Simulation summary

Task: estimate the r²SCAN+D3(BJ)-ATM result for a neutral Zn-on-Br antisite in a sheet of ZnBr2 (36-atom cell) (remark: doubtful).
Answer: electron affinity χ 4.39 eV

Q: What does r²SCAN give for the (11-20) surface plane of sodium indium selenide (NaInSe2) (space group No. 166) (9.9 Å thick layer)?
A: The electron affinity χ is 3.70 eV.

Task: estimate the HSE06 result for Ca2AsH (100) (space group No. 129) (6.5 Å thick layer).
Answer: electron affinity χ 1.51 eV

Q: What does PBEsol give for the (101) surface plane of barium magnesium bismuth hydride (BaMgBiH) (space group No. 129) (8.4 Å thick layer)?
A: The electron affinity χ is 3.39 eV.

Q: What does rVV10 give for a sheet of CoC4N2H4Cl2 (space group No. 65) (3-layer slab) (remark: doubtful)?
A: The electron affinity χ is 4.31 eV.

Q: What does r²SCAN+rVV10 give for Tl3ClBr2 (001) (space group No. 71) (13.7 Å thick layer)?
A: The electron affinity χ is 2.69 eV.

Q: What does LDA give for RbAlSbH (11-20) (space group No. 160) (17.5 Å thick layer)?
A: The electron affinity χ is 2.61 eV.

Q: What does PBEsol give for CsThS2F (010) (space group No. 11) (10.4 Å thick layer)?
A: The electron affinity χ is 2.42 eV.

Task: estimate the HSE06 result for the (100) surface of FeSeO4 (space group Pmn21) (11.9 Å film) (remark: not the ground state).
Answer: electron affinity χ 4.17 eV

Q: What does vdW-DF2 give for a sheet of TlCrO2Cl2 (space group No. 25) (1 monolayer) (remark: doubtful)?
A: The electron affinity χ is 6.71 eV.

Task: estimate the r²SCAN+rVV10 result for the (010) surface plane of calcium tin selenide (CaSn2Se3) (space group No. 12) (19.0 Å thick layer).
Answer: electron affinity χ 4.49 eV

Q: What does SOGGA give for a sheet of GeTe (remark: doubtful)?
A: The electron affinity χ is 3.58 eV.

Q: What does PBEsol give for a (100) film of francium tin iodide (Fr2SnI4) (~12 Å thick, indexed on the ordered crystal's axes, outermost I replaced by Cl)?
A: The electron affinity χ is 3.08 eV.

Task: estimate the HSE06 result for Ca4PBr5 (010) (space group No. 12) (8.3 Å thick layer).
Answer: electron affinity χ 2.18 eV

Task: estimate the r²SCAN+SOC result for the (11-20) surface plane of strontium arsenide (SrAs) (space group No. 187) (14.4 Å thick layer).
Answer: electron affinity χ 2.39 eV

Q: What does r²SCAN give for the (11-20) surface plane of scandium indium sulfide (ScInS2) (space group No. 166) (7.4 Å thick layer)?
A: The electron affinity χ is 3.48 eV.

Task: estimate the HSE06 result for the (11-20) surface of SnGe4SSe4 (space group R3m) (7.9 Å film).
Answer: electron affinity χ 3.79 eV

Q: What does BEEF-vdW give for Ag2HgSnS3Te (010) (space group No. 8) (8.2 Å thick layer)?
A: The electron affinity χ is 4.83 eV.

Q: What does PBEsol give for the (001) surface of scheelite LuNbO4 (space group I41/a) (10.7 Å film)?
A: The electron affinity χ is 3.77 eV.

Q: What does rev-vdW-DF2 give for a sheet of ordered Sb2S0.5Te2.5 (remark: doubtful)?
A: The electron affinity χ is 4.35 eV.

Q: What does r²SCAN give for a sheet of CdClI?
A: The electron affinity χ is 3.35 eV.

Task: estimate the r²SCAN+D3(BJ) result for the (11-20) surface of LiNbO2 (space group R3m) (7.2 Å film).
Answer: electron affinity χ 2.68 eV

Q: What does HSE06 give for the (10-10) surface plane of rubidium plutonium chloride (Rb2PuCl6) (space group No. 164) (6.3 Å thick layer)?
A: The electron affinity χ is 4.21 eV.

Q: What does r²SCAN give for the (100) surface of NaAlI4 (space group I-4) (17.8 Å film)?
A: The electron affinity χ is 2.39 eV.